Simulation summary

| formula | case | theory | remark | relative energy at s = 0.36 Å [meV per 5-atom cell] | relative energy at s = 0.82 Å [meV per 5-atom cell] | relative energy at s = 1.31 Å [meV per 5-atom cell] | relative energy at s = 1.71 Å [meV per 5-atom cell] | relative energy at s = 2.19 Å [meV per 5-atom cell] | relative energy at s = 2.62 Å [meV per 5-atom cell] |
|---|---|---|---|---|---|---|---|---|---|
| AlInTe3 quintuple layer of α-In2Se3 type (Te-In-Te-Al-Te from the top) | polar form with its fourfold metal at the bottom, uniform polarization reversal at fixed lattice, starting from fourfold metal below and sixfold above, s = path length over all atoms | r2SCAN+rVV10 | not checked against measurements | 5.3 | 23.8 | 55.2 | 86.6 | 121.8 | 145.7 |